Calculated properties

Crystal; Symmetry; Theory; Result
Ba4F10Sn; I4/m; DFT-r2SCAN; "B/G ratio 2.67; v_l 4.39 km/s; sound velocity v_T (shear mode) 2.19 km/s; mean sound velocity v_m 2.46 km/s; Debye temperature θ_D 274 K; amorphous limit of the lattice thermal conductivity 0.68 W/m-K"
NaLiAg2Cl4; Pmn21; r²SCAN + SOC; SOC-corrected r2SCAN band gap 1.90 eV
BiCaISr; R-3m; r²SCAN+rVV10; "nearest-neighbour bond length d(Ca–Bi) 3.12 Å; nearest-neighbour bond length d(Sr–I) 3.33 Å"
CsGdHgS3; Cmcm; r²SCAN+rVV10; "mean atoms-in-molecules (AIM) basin volume for Cs 36.8 Å³; mean atoms-in-molecules (AIM) basin volume for Gd 16.6 Å³; mean atoms-in-molecules (AIM) basin volume for Hg 22.6 Å³; mean atoms-in-molecules (AIM) basin volume for S 31.5 Å³"
La2Ru3Ge5; Ibam; DFT-r2SCAN; "average Bader charge of La 1.52 e; average Bader charge of Ru -0.64 e; average Bader charge of Ge -0.22 e"
TbNbO4; C2/c; DFT-r2SCAN; formation energy from the elements -3.48 eV/atom
Au2BaGeS2Se2; C2; r²SCAN + SOC; "valence-band spin splitting 19 meV; valence-band linear Rashba/Dresselhaus spin-splitting coefficient 0.29 eV Å; spin splitting Δ_CB 0.00 meV; SOC-induced spin-splitting parameter α (conduction band) 0.14 eV Å"
Al2Cl8Yb; I41/acd; DFT-r2SCAN; electronic band gap at the r2SCAN level without SOC 1.61 eV
AgAuBr6Rb2; I4/mmm; r²SCAN+rVV10; "occupation n_4p per Rb atom 6.0; VBM-referenced center of mass of the occupied Rb 4p partial DOS -10.36 eV; occupation n_4d per Ag atom 9.7; VBM-referenced center of mass of the occupied Ag 4d partial DOS -3.55 eV; occupation n_5d per Au atom 9.3; VBM-referenced center of mass of the occupied Au 5d partial DOS -4.20 eV"
CI3LiN2Sr2; Fd-3m; r²SCAN shifted to the HSE06 gap; "RI (long-wavelength limit) 1.99; high-frequency dielectric constant 3.96; n(589 nm) 2.04; reciprocal dispersive power 27; optical absorption edge at 1 μm⁻¹ (direct transitions only) 5.38 eV; theoretical absorption edge offset above E_g 0.11 eV"
Fr3Rb(TeO3)2; P-3m1; r²SCAN+rVV10 shifted to the HSE06 gap; "optical absorption edge at 1 μm⁻¹ (direct transitions only) 4.69 eV; theoretical absorption edge offset above E_g 0.14 eV; optical absorption edge at 10 μm⁻¹ (direct transitions only) 4.78 eV; α at 589 nm (direct transitions only) 0.00 per μm; η_max of an ideal 0.5 μm thick solar cell (direct transitions only) 0.0 %"
BiCTi2; P63/mmc; DFT-r2SCAN; "ε″ (interband, 0.5 eV) 46; ε″ (interband, 0.75 eV) 39; ε″ (interband, 1 eV) 32; ε″ (interband, 1.25 eV) 25; ε″ (interband, 1.5 eV) 21; ε″ (interband, 2 eV) 18"